r2SCAN meta-GGA predicts that a H–vacancy defect pair (H_i–Va_Al) in AlN (charge -2, Cs symmetry, atom: the defect's H, with 1 N as neighbours) has a H···A distance (A = nearest acceptor faced by N–H, here N) of 2.53 angstrom, a D···A distance (N–H···N, nearest acceptor faced by the bond) of 3.3 angstrom and an angle at H between the donor N and the nearest acceptor (N) that the N-H group faces of 130 degrees. RPBE at r²SCAN's lattice predicts that interstitial H next to interstitial N in wurtzite GaN [P63mc] (charge +1, C1 symmetry) has a H...N separation between the hydrogen of the defect and the closest acceptor it points towards of 2.051 angstrom and a d(N–H) at the defect of 1.039 angstrom.